Calculated properties

## Pt2RhGa in Fmmm
DFT-r2SCAN results
CIE 1976 lightness: 83
a*: -1
yellowness (b*): -1
metric chroma C*_ab: 1

## Th2IrAs2 in P6_3/mmc
DFT-r2SCAN results
CIE 1976 lightness: 69
a*: 5
yellowness (b*): 3
metric chroma C*_ab: 6

## AuNb2Se6 in C2/m
r²SCAN+rVV10 results
CIE 1976 lightness: 68
a*: -2
yellowness (b*): 1
metric chroma C*_ab: 3

## LiYPt2Ga2 in P-3m1
DFT-r2SCAN results
CIE 1976 lightness: 82
a*: -6
yellowness (b*): 14
metric chroma C*_ab: 16

## Ba4GeSeBr2 in P2/m
r²SCAN+rVV10 results
CIE 1976 lightness: 53
a*: -4
yellowness (b*): 6
metric chroma C*_ab: 8

## NiPtTe2 in R3m
r²SCAN+rVV10 results
CIE 1976 lightness: 82
a*: 0.00
yellowness (b*): 13
metric chroma C*_ab: 13

## PdSeS in P3m1
r²SCAN+rVV10 results
CIE 1976 lightness: 85
a*: -3
yellowness (b*): -1
metric chroma C*_ab: 3

## BaNi2Cu3 in Cmcm
DFT-r2SCAN results
CIE 1976 lightness: 79
a*: 0.00
yellowness (b*): 4
metric chroma C*_ab: 4

## Mg8PdGa2 in C2/m
DFT-r2SCAN results
CIE 1976 lightness: 89
a*: 0.00
yellowness (b*): -1
metric chroma C*_ab: 1

## Ba2ZnGa3Al4 in P-4m2
DFT-r2SCAN results
CIE 1976 lightness: 81
a*: 0.00
yellowness (b*): -2
metric chroma C*_ab: 3

## PuSi2 (plutonium disilicide) in P6/mmm
DFT-r2SCAN results
CIE 1976 lightness: 81
a*: 2
yellowness (b*): 2
metric chroma C*_ab: 3

## Ti4CuAu in P4/mmm
DFT-r2SCAN results
CIE 1976 lightness: 82
a*: -4
yellowness (b*): 3
metric chroma C*_ab: 5